DFT results

Formula; Space group; Theory; Remark; Enthalpy of formation [eV/atom]
TaV3C4; Pm-3m; r2SCAN; -; -0.58
CaCrF6; R-3m; PBEsol; -; -2.96
Zr₄PdAu intermetallic; I422, tetragonal; r2SCAN; -; -0.46
HfHgTe₂ (hafnium mercury telluride); P3m1, trigonal; PET-OMat-S (machine-learned potential); -; -0.61
Pt₅ZnSe (platinum zinc selenide); P4/mmm, tetragonal; PBEsol; -; -0.16
TaW2Ru; F-43m; optB88-vdW; doubtful: it includes the strain energy of another functional's geometry; -0.05
WNbC₂ (tungsten niobium carbide); R3m, rhombohedral; RPA@r2SCAN; -; -0.25
C₂Nb₄SZn; P6̄m2, hexagonal; SG4; -; -0.70
Be3CdZn2Se6; P3m1; PET-OMat-S (machine-learned potential); -; -0.66
Al₅In₃ intermetallic; Amm2, orthorhombic; rev-vdW-DF2; doubtful: it includes the strain energy of another functional's geometry; 0.16
Pt₆Al₂B (platinum aluminum boride); Fm3̄m, cubic; PBEsol; -; -0.58
Mo₂IrNi intermetallic; Pmmm, orthorhombic; vdW-DF; -; -0.15
MgScZr intermetallic; P4/nmm, tetragonal; optB88-vdW; -; -0.04
Sc₂InAlN₄ (scandium indium aluminum nitride); Cmmm, orthorhombic; LDA; -; -1.46
ZnPd₅Al₄ intermetallic; P4/mmm, tetragonal; LDA; -; -0.86
B₂InSb₄Sc; I4̄2m, tetragonal; BEEF-vdW; -; 0.25